Calculated properties

crystal  space group  case  method  calculated electronic band gap [eV]
LuY<sub>2</sub>LaO<sub>6</sub>  Pm, no. 6  under +4.5% shear between [001] and [010]  HSE06@PBE  5.82
Li<sub>3</sub>PS<sub>2</sub>Se<sub>2</sub>  P2<sub>1</sub>, no. 4  -  LDA  1.42